Within BEEF-vdW, the (110) surface of TaPt in P4/mmm (5.9 Å film) (remark: doubtful: it includes the strain energy of another functional's geometry) is found to have a surface energy of 2.5 J/m2.

Within vdW-DF2, Hf2Ti3Rh in R-3m is found to have a density of states within about 0.4 eV of the Fermi level of 1.385 states/eV per atom.

The neutral Ga vacancy (site 3 of 3) in Sr2ZnGa4Al3 in P-4m2 (30-atom cell) was studied in HISS, where its density of states within about 0.4 eV of the Fermi level equals 0.219 states/eV per atom.

Within DFT-HSE06, Sb substituting for Cu in chalcopyrite CuGaTe2 in I-42d (1 in 8) is found to have a computed widest gap near the Fermi level of 0.636 eV and a computed gap between filled and empty levels of 0.000 eV. Experimentally, undoped CuGaTe2 (chalcopyrite, I-42d) has a band gap of 1.18 eV.

The neutral F vacancy (site 2 of 3) in BaTiF5 in C2/c (42-atom cell, from the pure elements) was studied in DFT-PBEsol, where its formation energy equals 6.0 eV.

Pt5S4 in P21/c was studied in DFT-HSE06, where its density of states within about 0.4 eV of the Fermi level equals 0.234 states/eV per atom.

Within optPBE-vdW, a (101) thin film of Fe8N (about 8 Å thick) is found to have a density of states within about 0.2 eV of the Fermi level of 0.943 states/eV per atom, a spin polarisation near the Fermi level of -23.35 % and a largest spin moment on one atom of 2.782 μB.

The (11-20) surface of MgIr2Zn6 in R-3m (3.6 Å film) was studied in DFT-HSE06, where its work function equals 3.9 eV.

Within r²SCAN0, stannite Cu2CdSiTe4 in I-42m is found to have a computed widest gap near the Fermi level of 2.213 eV and a computed gap between filled and empty levels of 2.213 eV.

Within DFT-r2SCAN, neutral antisite Al on the Hf sublattice in Hf2Cr3Al in R-3m (24-atom cell) is found to have a mean outward shift of the defect site's first shell of neighbours of -0.002 Å and a largest shift of a host atom of 0.061 Å.

VNi in Pnma was studied in r²SCAN+SOC, where its density of states within about 0.4 eV of the Fermi level equals 0.966 states/eV per atom.

Within DFT (LDA), ordered MgSe0.4S0.4Te0.2 in Cm (remark: doubtful: it includes the strain energy of another functional's geometry) is found to have an energy of mixing from Mg5Se4Te and Mg5S4Te in the I4/m structure of 4.717 meV/atom.